Computed values

Within GGA-PBEsol, Rb7KH2Cl2Br4 (space group Cm) is found to have a volume of 35.2 A^3/atom. A V_La⁰ center in Br2HLa (space group P63/mmc) (32 atoms per supercell) was studied in r²SCAN+D3(BJ), where its net μ_spin per cell equals 1 μ_B and its maximum atom-resolved spin moment equals 0.233 μ_B. Within r²SCAN+rVV10, Br substituting for S (site 1 of 2) in Hf3ZrS2Se6 (space group P3m1) (1 in 8) (remark: doubtful: the moment doesn't fit the electron count, so bands are partly filled on this k-mesh) is found to have a calculated largest energy gap near the Fermi level of 0.233 eV and a calculated E_LUMO − E_HOMO of 0.000 eV. Br5ClRb2Sn (space group I4mm) was studied in HSE, where its CBM effective mass equals 0.42 m₀. Within DFT-LDA, the (110) AgCuInY surface (space group F-43m) (d_slab = 4.8 Å) is found to have a D(E) averaged from about 0.2 eV below to about 0.2 eV above E_F of 0.563 states/eV per atom. A Ti_i⁰ center in PdTi5 (space group P4/mmm) (24 atoms per supercell) was studied in r²SCAN+SOC, where its D(E) averaged from about 0.4 eV below to about 0.4 eV above E_F equals 1.038 states/eV per atom. the (100) CHfTi2 surface (space group Cmmm) (d_slab = 6.9 Å) was studied in HSE, where its electron work function equals 4.15 eV. Vanadium substituting for Ti in a sheet of HfTe6Ti2 (site fraction 1/8) was studied in MACE-MPA-0 (machine-learned potential), where its substitution energy E_sub equals 1.15 eV. SiTaTi (space group P4/nmm) was studied in PET-MAD-S 1.6 (machine-learned potential), where its formation energy per atom equals -0.60 eV per atom. the (001) Mg2PdY surface (space group Cmcm) (d_slab = 12.4 Å) was studied in r²SCAN, where its calculated band gap E_g equals 0.00 eV. Within BLYP, CKNO (space group R3m) is found to have a calculated lowest direct bandgap of 4.639 eV. AgCuPt3Ti (space group Pm) was studied in r²SCAN, where its mass density equals 14.99 g/cm³, its average nearest-neighbour interatomic distance equals 2.686 Å, its mean Ag–neighbor distance (12 nearest neighbors) equals 2.784 Å and its mean Cu–neighbor distance (12 nearest neighbors) equals 2.752 Å. Within HISS, the (001) Au6MgZn5 surface (space group Immm) (d_slab = 6.6 Å) is found to have an electron work function of 4.71 eV. A Fe_Si center (site 1 of 4) in 8H-CSi (space group P63mc) (3.12% Fe-doped) was studied in GFN1-xTB (tight binding) (remark: doubtful), where its calculated largest energy gap near the Fermi level equals 0.749 eV. Experiment gives undoped CSi (8H, P63mc) a band gap of 2.86 eV (indirect, exciton gap). Within PET-OMat-S (machine-learned potential), AsCs2Tl (space group P21/m) is found to have a VRH shear modulus G of 5.42 GPa, a VRH Young's modulus of 13.42 GPa, a ν_VRH of 0.237, a longitudinal wave velocity of the polycrystalline aggregate of 1.761 km s⁻¹, a polycrystalline transverse sound velocity of 1.033 km s⁻¹ and an elastic Debye temperature θ_D of 96.19 K. Within r²SCAN, a Se_Po⁰ center in Ba3PoSe2 (space group P-3m1) (24 atoms per supercell) is found to have a calculated largest energy gap near the Fermi level of 1.904 eV and a calculated E_LUMO − E_HOMO of 1.904 eV. Within r²SCAN+D3(BJ)-ATM, a V_Ga⁰ center in GaMo6Pt (space group Pm-3) (vs. pure elements, 32 atoms/cell) is found to have a formation energy of 3.87 eV. the (100) AgCl6InRb surface (space group C2) (d_slab = 6.9 Å) was studied in r²SCAN, where its surface energy γ equals 0.14 J m-2. spinel GeNi2O4 was studied in HSE, where its calculated largest energy gap near the Fermi level equals 3.721 eV, its calculated E_LUMO − E_HOMO equals 3.721 eV and its maximum atom-resolved spin moment equals 1.737 μ_B. As measured, it has an ordered moment of 2.2 μB (cubic, for Ni, 4.2 K). LaMg2Pt2 (space group Fmmm) was studied in revTPSS, where its D(E) averaged from about 0.4 eV below to about 0.4 eV above E_F equals 0.487 states/eV per atom. Sn substituting for Bi (site 2 of 2) in Sr3BiO6 (space group R-3) (1 in 4) was studied in r²SCAN, where its substitution energy E_sub equals -0.34 eV. Within HSE12s, the (100) Pd5SiZn2 surface (space group Pbam) (d_slab = 13.4 Å) is found to have an electron work function of 4.48 eV. Within AM05, BaO8ScV2 (space group P-3m1) (remark: doubtful: the smearing may have much effect on the result) is found to have a D(E) averaged from about 0.4 eV below to about 0.4 eV above E_F of 0.724 states/eV per atom. Within r²SCAN, MoNb3Si2Ti2 (space group C2) is found to have a mass density of 6.921 g/cm³, an average nearest-neighbour interatomic distance of 2.570 Å, a lattice parameter along the a axis of 7.084 Å, a b of 7.069 Å, a cell length c of 5.046 Å and an angle between the a and c axes of the conventional cell of 90.12 deg.